Ag segregated at the Σ7 (321)[-111] symmetric tilt grain boundary in fcc Cu, solute coverage of one atom per 0.96 nm² / RPBE (remark: only its sign in r2SCAN was checked against measurements) / Rice-Wang ΔW_sep per solute, most favorable free-surface site on either side of the fracture (< 0 embrittling): -0.28 eV
gas-phase reaction Hf(CH3)2Cp2 + Si(OH)(CH3)(OSiH3)2 → Hf(OSi(CH3)(OSiH3)2)(CH3)2Cp + CpH, second reactant: a molecular model of a silanol beside a methyl; surface modeled: a low-k organosilicate / PBE0-D3(BJ)//ωB97X-D3(BJ) (remark: not checked against measurements) / ΔH_rxn at 298 K: -15.5 kJ mol⁻¹
B1-TaN(111)/fcc-Rh(111) interface with Ta-terminated TaN, bottom-up sequence, lattice matching 3:4 (surface cells), largest strain 0.1%, in-plane rotation of close-packed rows 30° per successive crystal / r2SCAN (remark: an idealized interface) / interlayer spacing (between the lower TaN and the upper Rh): 2.16 Å / min. interfacial d(N-Rh) (bottom TaN to top Rh): 3.53 Å / min. interfacial d(Ta-Rh) (bottom TaN to top Rh): 2.41 Å
bare TiN(100), ordered monolayer of the phosphonic acid C4H11O3P (R-PO(OH)2 → RPO3H* + ½ H2, R = butyl), 3.2 molecules per nm², 2 per cell / rev-vdW-DF2 (remark: this kind of calculation missed its lab check; such tilts were far too large) / tail tilt ⟨θ⟩ from the surface normal: 66 °